Computed values

Q: What does rVV10 give for SnMoS4 (space group Cm) (+1.5% isotropic strain within the (100) plane)?
A: The lattice constant a is 11.67 Å, the lattice constant b is 3.494 Å, the lattice constant c is 6.519 Å, the density is 4.346 g/cm³, the mean distance to the nearest neighbour is 2.470 Å and the shortest distance from Mo to its first shell of neighbours is 2.364 Å.

Task: estimate the PBEsol result for Ir2In2B (space group Immm).
Answer: lowest optical phonon at the zone centre (negative if imaginary) 77.69 cm⁻¹

Task: estimate the PET-OMat-S (machine-learned potential) result for LaYRhCu (space group Amm2) (remark: without LO-TO splitting).
Answer: top optical phonon 168 cm⁻¹

Task: estimate the r2SCAN result for Ba2CaBi2 (space group P-3m1).
Answer: bulk modulus 26 GPa

Q: What does Tersoff (force field) give for BeO (space group F-43m) (-3% biaxial strain in the (001) plane)?
A: The energy relative to the unstrained cell is 18.99 meV/atom.

Q: What does r2SCAN give for Ta2CoRu5 (space group I4/mmm) (at 1.5 GPa)?
A: The change in volume is -0.508 %.

Q: What does HSE06 give for Zr3Te2Se (space group R32)?
A: The lowest optical phonon at the zone centre (negative if imaginary) is 116.7 cm⁻¹.

Q: What does PBEsol give for AgSbTe (space group C2/m)?
A: The bulk modulus is 40 GPa.

Task: estimate the r2SCAN result for ordered In0.25Ga0.25Al0.5Sb (space group Pmm2).
Answer: density 4.919 g/cm³, mean distance to the nearest neighbour 2.684 Å, lattice constant a 4.425 Å, lattice constant b 8.867 Å, lattice constant c 6.242 Å and mean distance from the Sb site to its 4 nearest neighbours 2.711 Å

Q: What does PBEsol give for GaAl2PBi2 (space group Imm2) (lattice fixed to that of GaAl2PSb2)?
A: The mean distance to the nearest neighbour is 2.450 Å and the mean distance from the Bi site to its 4 nearest neighbours is 2.669 Å.

Q: What does r2SCAN give for LaPtO4 (space group P-1) (remark: doubtful: the cells may be in different spin or electronic states, so their differences needn't come from the stated change; without LO-TO splitting)?
A: The top optical phonon is 880 cm⁻¹.

Q: What does MS-B86bl give for KSe8 (space group I-4m2) (remark: doubtful: it relaxed to a cell whose proportions differ from the given one's by over 8%)?
A: The volume is 43.0 Å³ per atom.

Q: What does r2SCAN+D3(BJ) give for BaB2GeO6 (space group R-3) (+1.5% uniaxial strain along [0001])?
A: The theoretical band gap is 5.05 eV.

Q: What does r2SCAN give for ordered SrS0.2Se0.8 (space group I4/mmm) (at 1 GPa)?
A: The change in volume is -2.055 %.

Task: estimate the BEEF-vdW result for Rb4AuBr3 (space group Cmmm).
Answer: mean electron mass 0.63 electron masses

Q: What does HISS+SOC give for TiTeH2 (space group Cm)?
A: The volume is 11.8 Å³ per atom.

Q: What does PBEsol give for Ti2Mo2C3N (space group Cmmm)?
A: The energy of formation is -0.67 eV per atom.

Q: What does r2SCAN give for ordered Sc0.8In0.2N (space group Immm)?
A: The energy of formation is -1.72 eV per atom.

Task: estimate the r2SCAN+D4 result for CsRb4AgO2Te (space group P4/mmm).
Answer: energy of formation -1.10 eV per atom

Q: What does PBEsol give for La2Ni2GeP (space group P-6m2)?
A: The resistivity times mean free path, ρλ (in the basal plane) is 18.04 10⁻¹⁶ Ω m², the resistivity times mean free path, ρλ (along c) is 66.24 10⁻¹⁶ Ω m², the Poisson's ratio (Hill average) is 0.332, the longitudinal speed of sound in a polycrystal is 4.758 km/s, the transverse speed of sound in a polycrystal is 2.388 km/s and the elastic Debye temperature is 296.2 K.

Task: estimate the PBEsol result for IrRhPt10 (space group C2/m).
Answer: density of states within about 0.4 eV of the Fermi level 1.486 states/eV per atom

Q: What does SevenNet-0 (machine-learned potential) give for LuVS4 (space group C2/c)?
A: The shear modulus (Hill average) is 21.02 GPa, the Young's modulus (Hill average) is 57.52 GPa, the Poisson's ratio (Hill average) is 0.368, the longitudinal speed of sound in a polycrystal is 4.465 km/s, the transverse speed of sound in a polycrystal is 2.042 km/s and the elastic Debye temperature is 254.8 K.

Q: What does PBEsol give for BiNbO4 (space group I41/a)?
A: The energy of formation is -2.16 eV per atom.

Task: estimate the HISS result for LuSBr (space group Pmmn) (lattice fixed to that of TbSBr).
Answer: theoretical smallest direct gap 4.498 eV

Task: estimate the SevenNet-l3i5 (machine-learned potential) result for NaScGeO4 (space group I-4).
Answer: bulk modulus 39 GPa

Q: What does PBEsol give for Mn5Os (space group Cmmm) (remark: doubtful)?
A: The net moment is 0.13 μB per atom.

Task: estimate the optB86b-vdW result for Ti3W3Si4 (space group Amm2) (remark: doubtful: it includes the strain energy of another functional's geometry).
Answer: energy of formation -0.50 eV per atom

Q: What does PET-OMat-S (machine-learned potential) give for ordered Mg0.25Hg0.25Zn0.5S (space group R3m)?
A: The volume is 22.5 Å³ per atom.

Q: What does GW (G0W0 from r2SCAN) give for NaAgCdGeO4 (space group I-4)?
A: The theoretical smallest direct gap is 2.442 eV.

Task: estimate the rVV10 result for Ba2CuZn (space group R3m).
Answer: bulk modulus 17 GPa

Task: estimate the r2SCAN result for NbMoN (space group P31m).
Answer: resistivity at 300 K 72.1 μΩ cm

Task: estimate the HSE06 result for GeTe2 (space group P3121).
Answer: density 5.250 g/cm³, mean distance to the nearest neighbour 2.609 Å, lattice constant a 6.667 Å, lattice constant c 8.082 Å and mean distance from the Te site to its 2 nearest neighbours 2.611 Å